First-principles data

Crystal  Space group  System  Functional  Remark  Result
threefold-coordinated Ge atom bonded to two Ge and one O, close to the GeO₂/Ge(001) interface  -  0.9 Å into the Ge from interface 1, total charge 0, reaction: Ge• + HF → Ge-F + H  r2SCAN  one path at one site in one model; an end point may not be fully relaxed; the path dips below its end; not checked against measurements  relative energy of the final state (zero: separated neutral dangling bond and HF gas molecule) 1.26 eV
the gas-phase insertion SiCl(CH3)3 + GeH2 → CH3GeH2SiCl(CH3)CH3  -  -  PBE0-D3(BJ)//ωB97X-D3(BJ)  -  298 K reaction enthalpy -162.4 kJ/mol
aqueous Ga-N scission with the HF/H₃O⁺ pair as the etchant (Ga(OH)F(H₂O)-NHGa(OH)₂(H₂O) cluster for GaN)  -  3 further explicit waters, etchant at 1 mol/L, its parts already together, a path on which the metal first binds the new group  LC-ωPBE-D3(BJ)/SMD//B3LYP-D4  this method missed its lab check; the change with temperature is unreliable; the metal has fewer neighbors than in many solids, so may react far more easily than its film; the metal may hold too few waters; ωB97M-V's barriers on metals are below measured ones; forms with a further bridge, which can be much lower, were left out  log10 of the per-bond transition state theory rate in s⁻¹ at 80 °C with 1 M preformed etchant complex 1.1
alpha-Ga₂O₃  -  C incorporated on the O sublattice (CO), with the pure elements as reservoirs  HSE06  an unsure finite-size correction; not checked against measurements  E_f(q = +6, E_F = E_VBM) -7.32 eV
amorphous InGaZnO₄ surface carrying 6.9 × 10¹⁴ OH/cm²  -  band of the bend of OH bonded to Al and In (the lower in wavenumber of 2 such; one mode per cell) at the reacting site after the step O-H* + O-AlCl2* → (O)2AlCl* + HCl (earlier: AlCl3 monomer binds at O-H and loses Cl as HCl), 1.2 nm² cell  r²SCAN+rVV10  not checked against measurements; one small patch, and a learned potential made the glass; other bonds also changed, which the equation doesn't show; the product may have lower forms; less sure, as it couples to atoms that were held  infrared band strength per cell for out-of-plane polarisation 60 km/mol
1T-HfSe₂ monolayer, free-standing, with one top-side Se point vacancy and one V atom  -  at the transition state for passing through  r²SCAN+rVV10  -  height relative to the layer mid-plane (negative below) 0.07 Å; Q_B(V) 0.88 e; r_min(V–Se) 2.48 Å; r_min(V–Hf) 2.69 Å; E_def of the sheet 2.40 eV
Nb(110) slab, initially bare, with H surface coverage of 3.3 atoms per square nanometre  -  0.92 nm² cell  r²SCAN+rVV10  -  mean Bader charge of added H bonded to 3 Nb -0.61 e; mean H-Nb bond distance for added H coordinated to 3 Nb 2.040 Å
ScAl  Pm-3m  S trapped at a vacancy of Al  r2SCAN  not checked against measurements  log₁₀(N_vac/N_host) for a trapped S fraction of 0.5 at T = 100 °C -20.7; log₁₀(N_vac/N_host) for a trapped S fraction of 0.5 at T = 400 °C -11.9; log₁₀(N_vac/N_host) for a trapped S fraction of 0.5 at T = 800 °C -7.8
ordered Hf₀.₅Zr₀.₅O₂  Pc  F–W defect pair (FO–WHf), polar orthorhombic phase, Hf and Zr in alternate (001) planes, charge 0, spin 3/2, on the O site with 2 Hf and 1 Zr at a mean 2.11 Å, about C1 symmetry, nucleus: Zr with 7 O at 2.04 to 2.25 Å, 3.35 Å from the atom with the most spin  PBEsol on HSE06 geometries  hardly checked against measurements for such a metal; the isotropic part lacks core polarization  b(⁹¹Zr) (axial hf coupling, A∥ = a + 2b) 0.32 MHz
[Zr(C₆H₅O)(OH)(H₂O)₆]2+ (solvent: water)  -  dodecahedral, singlet, ligand bound by 1 phenolic O; ligand, in any protonation state: phenolate  ωB97M-V/SMD//B3LYP-D4 with no outer waters  -  highest occupied orbital eigenvalue ε_H -8.618 eV; lowest unoccupied molecular orbital (LUMO) energy (state may be diffuse) 0.400 eV; continuum solvation energy -890.0 kJ/mol; μ about the COM 16.26 D
Pt2Al3  P-3m1  free-standing 0.42 nm thick (01-12) film, 6 atomic layers, 300 K, current along [2-1-10]  PBEsol + non-self-consistent spin-orbit coupling on rescaled r²SCAN geometries  not checked against measurements  ballistic-limit G/W 3.47 G₀/nm; ballistic conductance per unit cross-sectional area 0.637 ×10¹⁵ S/m²; area-normalized ballistic conductance relative to bulk 1.33; conductivity relative to bulk at the same constant relaxation time 0.824
bare Mo(110)  -  band of the torsion of CH3 bonded to three Mo (mixed with the rock of CH3 bonded to three Mo; one mode per cell) at the reacting site after the step AlMe2(OiPr) → AlMe(OiPr)* + Me*, 1.1 nm² cell  r²SCAN+rVV10  the product may have lower forms  weight of the assigned motion in the band 49 %